First-principles data

We ran hybrid DFT (HSE06) on the yttrium gallium aluminum nitride YGaAlN₃ [Cm] (remark: doubtful: it includes the strain energy of another functional's geometry) and found that its configurational energy (Cc ordering taken as zero) is 1.646 meV/atom.